DFT results

Q: What does r2SCAN shifted to the HSE06 gap give for AlN in R3m?
A: The direct absorption edge (α = 1 μm⁻¹) is 5.62 eV, the calculated excess of the optical onset over the energy gap is 0.51 eV, the direct absorption edge (α = 10 μm⁻¹) is 6.23 eV, the coefficient of direct absorption for 589 nm light is 0.00 per μm and the ideal solar cell efficiency for a 0.5 μm thick absorber with direct absorption only is 0.0 %.